compound, space group, system, theory, remark, result
diffusion of subsurface F toward the Ni/Si-terminated NiSi(010) surface, -, "b<a<c, 1.7 F/nm², from the preferred site 2.15–4.3 Å below the surface up to the preferred site no deeper than 2.15 Å", BEEF-vdW on rescaled rev-vdW-DF2 geometries, "not checked against measurements; a lower route may have been missed; the saddle leads to a state with a displaced host atom; not the effective barrier, as the route passes a lower minimum that would trap the atom", "energy of the saddle point relative to the starting site, without zero-point energy 0.20 eV"
initially bare HfO₂(1̄11) (monoclinic phase) + 6.9 HBr/nm² adsorbed, -, "reaction HBr(g) → HBr(surface, split or whole), lateral cell area of 1.31 nm²", r2SCAN+rVV10, "not checked against measurements; a rebuilt layer, which a real surface needn't reach", mean ΔE_rxn from 5.3 nm⁻² up to this coverage -0.49 eV
reaction Me-amd* → CH3CNCH3* + CH3N* on Al-terminated NiAl(100), -, "Me-amd: N,N'-dimethylacetamidinate", harmonic transition-state theory on r2SCAN+rVV10//rev-vdW-DF2, the same calculation in rev-vdW-DF2 missed its lab check on barriers, "log10 of the forward rate coefficient in s⁻¹ at 200 °C 11.2; log10 of the forward rate coefficient in s⁻¹ at 300 °C 11.6; log10 of the forward rate coefficient in s⁻¹ at 400 °C 11.9; log10 of the site-normalized backward rate constant in s⁻¹ at unit coverages, 300 °C 8.7"
zinc-blende GeSi, -, "interstitial C atom (Cᵢ), ordered model, q = +1, S = 1/2, without phonon-carrier scattering", PBEsol (partly with r2SCAN force constants) + T-matrix and Boltzmann transport, "the same calculation in r2SCAN missed its lab check on dopants that give free carriers; leaves out scattering by the defect's spin or reorientation; from a small supercell, whose images affect the defect strongly; the real, disordered material conducts heat much less well", defect density threshold for 10% suppression of κph at T = 300 K 1.4e+18 cm^-3; defect density threshold for 50% suppression of κph at T = 300 K 3.7e+19 cm^-3
"α-quartz SiO₂(0001) with 9.7 geminal silanols per nm², Cl-substituted at 9.7 OH sites per nm²", -, "one impact of a neutral 25 eV Ar atom, normally incident, aimed 1.93 Å from Cl at height 0.7 Å and 0.54 Å from O at depth 1.4 Å, substrate temperature 0 K, depths relative to the highest substrate atom, negative above it", r2SCAN molecular dynamics, "the total energy wasn't well conserved; one trajectory, not a mean", projectile KE after 1.2 fs 25.02 eV; projectile KE after 7.1 fs 24.96 eV; projectile KE after 13 fs 24.55 eV; projectile KE after 19 fs 23.19 eV; projectile KE after 25.1 fs 21.11 eV; projectile KE after 31.4 fs 18.90 eV
cobalt interstitial in amorphous Zn₂SiO₄, -, "-1 charge state, Fermi level at the middle of the gap, averaged over supercells using the most stable site in each", r²SCAN, not checked against measurements; a learned potential made the glass, solution energy with respect to elemental bulk Co 2.94 eV; solution energy relative to a free Co atom -1.69 eV
HfZrO₄ (HZO), Pc, "W at the Hf position neighboring Ga at the Hf position (W_Hf–Ga_Hf), polar orthorhombic phase, Hf and Zr in alternate (001) planes, charge -2, spin 3/2, about C1 symmetry, nucleus: Ga with 6 O at 1.93 to 2.19 Å, part of the defect, 3.52 Å from the atom with the most spin", DD-PBE0 on HSE06 geometries, "the sign means little, as η is near 1", nuclear quadrupole coupling constant (NQCC) of gallium-69 10.2 MHz
pristine molybdenum (110) surface, -, "one impact of a neutral 50 eV Ar atom, projectile launched 55° from the normal, aimed to miss one top-layer molybdenum atom by 1.26 Å and another by 1.00 Å, 0 K substrate, depths taken from the highest host atom, negative above it", r2SCAN molecular dynamics, "one trajectory, not a mean", projectile KE after 0.8 fs 50.03 eV; projectile KE after 5 fs 50.02 eV; projectile KE after 9.2 fs 49.98 eV; projectile KE after 13.4 fs 49.87 eV; projectile KE after 17.6 fs 49.55 eV; projectile KE after 21.8 fs 48.94 eV